{"formula": "bare monoclinic HfO2(-111)", "case": "B atom (in B2H6; bonded to 3 H, and to O of the surface) of reacted B2H6 (rearranged), coverage 0.76 per nm²", "xc": "HSE06 ΔSCF on r2SCAN+rVV10 geometries", "remark": "its lab check passed, but had no case like this; other products may be lower", "B 1s binding energy (referenced to the vacuum level of the adsorbate-free surface, calibrated to one measured line) [eV]": 195.64}
{"formula": "amorphous Al2O3 with 7.2 OH per nm²", "case": "B atom (bonded to 3 H, and to O of the surface) of intact adsorbed BH3, coverage 0.90 per nm²", "xc": "PBEsol ΔSCF on r2SCAN+rVV10 geometries", "remark": "its lab check passed, but had no case like this; one small patch, and a learned potential made the glass; the surface is metastable, as it has a lower form; a bond of the surface opens", "B 1s binding energy (referenced to the vacuum level of the adsorbate-free surface, calibrated to one measured line) [eV]": 194.02}
{"formula": "bare RuAl(110)", "case": "B atom (bonded to 4 H and B, and to Ru of the surface) of intact adsorbed B2H6, coverage 1.00 per nm²", "xc": "r2SCAN ΔSCF on r2SCAN+rVV10 geometries", "remark": "its lab check passed, but had no case like this; at best metastable, as a reacted form is lower", "binding energy of the B 1s photoemission line (zero at the Fermi level, calibrated using one measured line) [eV]": 189.87}